| crystal | symmetry | system | theory | remark | result |
|---|---|---|---|---|---|
| Fe₂Co₃Pt₃ | P4̄m2, No. 115 | fixed Fe₂Co₃Ni₃ cell | DFT (PBE) | - | density of states within about 0.2 eV of the Fermi energy 1.068 states/eV per atom; spin polarisation of the electronic states near the Fermi level 4.37 %; highest spin moment of any atom 2.618 μB |
| Cu₅NiSn₂ | Pm, No. 6 | under uniaxial strain of +1.6% in the [001] direction, other dimensions fixed | DFT (PBE) | - | density of states within about 0.2 eV of the Fermi energy 0.356 states/eV per atom |
| Bi₂Zn | I4/mmm, No. 139 | - | r2SCAN+rVV10 | - | density of states within about 0.2 eV of the Fermi energy 0.434 states/eV per atom |
| Li₂Co₃Ni₃C₂ | P4̄m2, No. 115 | - | DFT (r2SCAN) | - | density of states within about 0.2 eV of the Fermi energy 0.673 states/eV per atom; spin polarisation of the electronic states near the Fermi level -13.87 %; highest spin moment of any atom 1.489 μB |
| MnCu₃ | Cmmm, No. 65 | - | DFT (PBEsol) | not the ground state | density of states within about 0.2 eV of the Fermi energy 0.468 states/eV per atom; ⟨vF⟩ 4.335 10⁵ m/s; spin polarisation of the electronic states near the Fermi level -30.93 %; highest spin moment of any atom 3.253 μB |
| MoSiC₂ | P3m1, No. 156 | pressure: 16 GPa | DFT (r2SCAN) | - | density of states within about 0.2 eV of the Fermi energy 0.406 states/eV per atom |
| HfTaW | Imma, No. 74 | - | DFT (r2SCAN) | - | density of states within about 0.2 eV of the Fermi energy 1.103 states/eV per atom |
| Pt3NiAl4 | R3 | - | TPSS | - | density of states within about 0.2 eV of the Fermi energy 0.198 states/eV per atom |